Simulation summary

r2SCAN meta-GGA gives MgCu₄Sn in F-43m, No. 216 (+2% equibiaxial strain in (001), other strain components zero) a lowest optical phonon frequency at Γ (imaginary shown as negative) of 73.74 1/cm.
DFT (PBEsol) predicts that Lu2Si2O7 in P21/c has a lowest optical phonon frequency at Γ (imaginary shown as negative) of 54.61 1/cm, an ε_∞ (isotropic average) of 3.365 and a long-wavelength index of refraction (isotropic average) of 1.834. Experimentally, Lu2Si2O7 (C2/m) has a refractive index of 1.74 (Ce-doped).
MACE-MPA-0+D3(BJ) (machine-learned potential) gives AuBiOSe in P4/nmm, No. 129 (fixed AgBiOSe cell) a lowest optical phonon frequency at Γ (imaginary shown as negative) of -43.11 1/cm.
DFT (PBEsol) predicts that Hg₂BeSSe₂ in P3m1, No. 156 has a lowest optical phonon frequency at Γ (imaginary shown as negative) of 10.65 1/cm.
vdW-DF-cx predicts that SrMg₂Sn₂ in I4/mmm, No. 139 has a lowest optical phonon frequency at Γ (imaginary shown as negative) of 52.08 1/cm.
MACE-MPA-0 (machine-learned potential) predicts that HfZr3Ga2 in Fmm2 has a lowest optical phonon frequency at Γ (imaginary shown as negative) of 64.89 1/cm.
PBEsol+U predicts that SrSnF₆ in R-3m, No. 166 has a lowest optical phonon frequency at Γ (imaginary shown as negative) of -57.49 1/cm, an ε_∞ (isotropic average) of 2.400, a long-wavelength index of refraction (isotropic average) of 1.549 and a double refraction (n_e − n_o) of 0.038.
DFT (PBEsol) predicts that Zr₂NiSb in Amm2, No. 38 has a lowest optical phonon frequency at Γ (imaginary shown as negative) of 81.54 1/cm.
PET-MAD-S 1.6 (machine-learned potential) gives FrYSe2 in R-3m (+0.8% uniaxial strain along [11-20]) a lowest optical phonon frequency at Γ (imaginary shown as negative) of 37.12 1/cm.
DFT (PBEsol) gives rhombohedral barium titanate (+0.75% [11-20] uniaxial strain) a lowest optical phonon frequency at Γ (imaginary shown as negative) of 137.4 1/cm, an ε_∞ (isotropic average) of 5.989 and a long-wavelength index of refraction (isotropic average) of 2.447. In the lab, unstrained BaTiO3 (P4mm) shows an electronic permittivity of 5.76 (square of refractive index) and a refractive index of 2.39 (single crystal, wavelength not explicitly stated).
PET-MAD-S 1.6 (machine-learned potential) gives CaScZn₄ in Pmmm, No. 47 (+2% equibiaxial strain in (001), other strain components zero) a lowest optical phonon frequency at Γ (imaginary shown as negative) of 83.11 1/cm.
DFT (PBEsol) predicts that Tl₂H₂I₃Br in Fmm2, No. 42 (-1% (001) biaxial strain) has a lowest optical phonon frequency at Γ (imaginary shown as negative) of 19.76 1/cm.
DFT (PBEsol) predicts that SrAl2Si2O8 in P-3 has a lowest optical phonon frequency at Γ (imaginary shown as negative) of 105.0 1/cm, an average κ_L at room temperature of 6.045 W m⁻¹ K⁻¹, a 300 K lattice thermal conductivity (LTC) transverse to the c axis of 6.830 W m⁻¹ K⁻¹, a lattice thermal conductivity in the c direction at room temperature of 4.475 W m⁻¹ K⁻¹ and an average lattice thermal conductivity of the isotopically pure crystal at room temperature of 6.061 W m⁻¹ K⁻¹.
Stillinger-Weber (force field) predicts that Hg₇S₆Se in R3m, No. 160 has a lowest optical phonon frequency at Γ (imaginary shown as negative) of 22.19 1/cm.
vdW-DF3-opt2 predicts that hexagonal-diamond germanium (+1.2% (11-20) biaxial strain) has a lowest optical phonon frequency at Γ (imaginary shown as negative) of 34.74 1/cm.
MACE-MPA-0 (machine-learned potential) predicts that MnFePtGa in F-43m (on the lattice of MnFeNiGa) has a lowest optical phonon frequency at Γ (imaginary shown as negative) of 202.9 1/cm.